{"compound": "Sr3AgSbO6", "space_group": "R-3c", "method": "r2SCAN", "highest polar LO phonon frequency [1/cm]": 620}
{"compound": "AlSc2YS6", "space_group": "R3", "system": "at 300 K", "method": "r2SCAN", "phonon thermal conductivity along the a axis [W/(m·K)]": 3.2, "LTC along the b-axis [W/(m·K)]": 3.2, "LTC along the c-axis [W/(m·K)]": 3.7}
{"compound": "Fe2SnP3O12", "space_group": "R-3c", "method": "r2SCAN+U", "remark": "Force constants that were fitted to randomly displaced supercells do give a clearly imaginary mode, which these waves may have missed", "specific heat at constant volume at 298 K [kJ/(kg K)]": 0.585}
{"compound": "(NH4)2SrFe(CN)6·2H2O", "space_group": "C2/c", "method": "r2SCAN+rVV10", "mean on-site interatomic force constant (IFC) for Sr [N/m]": 109, "mean on-site interatomic force constant (IFC) for Fe [N/m]": 612, "mean on-site interatomic force constant (IFC) for C [N/m]": 703, "mean on-site interatomic force constant (IFC) for O [N/m]": 581, "mean on-site interatomic force constant (IFC) for N [N/m]": 707, "mean on-site interatomic force constant (IFC) for H [N/m]": 268}
{"compound": "thorium oxide selenide", "space_group": "P4/nmm", "method": "HSE06 + spin-orbit coupling", "Seebeck tensor component S_aa at 900 K without doping [μV/K]": -157, "thermopower S (undoped, c direction, 900 K) [μV/K]": -4}
{"compound": "Al2YGe2", "space_group": "P-3m1", "method": "r2SCAN", "Y root mean square displacement (1D RMSD) at 298 K [angstrom]": 0.086, "Al root mean square displacement (1D RMSD) at 298 K [angstrom]": 0.093, "Ge root mean square displacement (1D RMSD) at 298 K [angstrom]": 0.084}
{"compound": "Mg3VO4", "space_group": "P2/c", "method": "r2SCAN+U", "lattice vibrational free energy at 50 K [meV per atom]": 72, "lattice vibrational free energy at 100 K [meV per atom]": 72, "lattice vibrational free energy at 200 K [meV per atom]": 67, "lattice vibrational free energy at 298 K [meV per atom]": 56, "lattice vibrational free energy at 600 K [meV per atom]": -14, "lattice vibrational free energy at 1000 K [meV per atom]": -162}
{"compound": "CdHgTe2", "space_group": "Cm", "method": "r2SCAN+rVV10 and r2SCAN", "stiffness coefficient c44 [GPa]": 11.5, "stiffness coefficient c55 [GPa]": 16.2, "stiffness coefficient c66 [GPa]": 10.9, "stiffness coefficient c15 [GPa]": 6.5, "stiffness coefficient c25 [GPa]": -3.1, "stiffness coefficient c35 [GPa]": -1.1}
{"compound": "Zn2CdMg2S5", "space_group": "I-4m2", "system": "positive charge carriers (holes)", "method": "HSE06 + spin-orbit coupling", "Seebeck coefficient at 900 K and a carrier concentration of 1e+18 cm⁻³ [μV/K]": 775, "Seebeck coefficient at 900 K and a carrier concentration of 1e+19 cm⁻³ [μV/K]": 577, "Seebeck coefficient at 900 K and a carrier concentration of 1e+20 cm⁻³ [μV/K]": 380, "Seebeck coefficient at 900 K and a carrier concentration of 1e+21 cm⁻³ [μV/K]": 194}
{"compound": "SnPbTe2", "space_group": "R-3m", "method": "r2SCAN+rVV10", "Pb root mean square displacement (1D RMSD) at 298 K [angstrom]": 0.137, "Sn root mean square displacement (1D RMSD) at 298 K [angstrom]": 0.139, "Te root mean square displacement (1D RMSD) at 298 K [angstrom]": 0.106}
{"compound": "LaSrAsSe", "space_group": "R3m", "method": "r2SCAN+rVV10", "Sr root mean square displacement (1D RMSD) at 0 K [angstrom]": 0.043, "La root mean square displacement (1D RMSD) at 0 K [angstrom]": 0.036, "As root mean square displacement (1D RMSD) at 0 K [angstrom]": 0.042, "Se root mean square displacement (1D RMSD) at 0 K [angstrom]": 0.044}
{"compound": "tetragonal bismuthyl chloride", "space_group": "P4/nmm", "method": "r2SCAN+rVV10", "Δa/a_0 in percent at a ΔV/V_0 of 1%": 0.10, "percentage change in lattice constant c for a volume change of 1%": 0.80}
{"compound": "orthorhombic Ga2Se3", "space_group": "Imm2", "method": "r2SCAN+rVV10", "rms displacement of Ga along the a axis at 298 K [angstrom]": 0.103, "rms displacement u_rms of Ga along [010] at T = 298 K [angstrom]": 0.105, "rms displacement of Ga along c at 298 K [angstrom]": 0.106, "rms displacement of Se along the a axis at 298 K [angstrom]": 0.113, "rms displacement u_rms of Se along [010] at T = 298 K [angstrom]": 0.104, "rms displacement of Se along c at 298 K [angstrom]": 0.099}
{"compound": "cubic hafnium tungstate", "system": "positive charge carriers (holes)", "method": "r2SCAN + spin-orbit coupling", "remark": "The holes are so heavy that they may hop rather than move in bands, which the calculation assumes", "Seebeck coefficient at 600 K and a carrier concentration of 1e+18 cm⁻³ [μV/K]": 799, "Seebeck coefficient at 600 K and a carrier concentration of 1e+19 cm⁻³ [μV/K]": 601, "Seebeck coefficient at 600 K and a carrier concentration of 1e+20 cm⁻³ [μV/K]": 402, "Seebeck coefficient at 600 K and a carrier concentration of 1e+21 cm⁻³ [μV/K]": 201}
{"compound": "Ga2GeS", "space_group": "I-42d", "system": "at 600 K", "method": "r2SCAN", "phonon frequency below which 50% of the heat is carried for a grain size of 100 nm [1/cm]": 57, "phonon frequency below which 90% of the heat is carried for a grain size of 100 nm [1/cm]": 126}
{"compound": "Sc3GeSe2", "space_group": "Immm", "method": "r2SCAN", "Sc root mean square displacement (1D RMSD) at 298 K [angstrom]": 0.085, "Ge root mean square displacement (1D RMSD) at 298 K [angstrom]": 0.075, "Se root mean square displacement (1D RMSD) at 298 K [angstrom]": 0.077}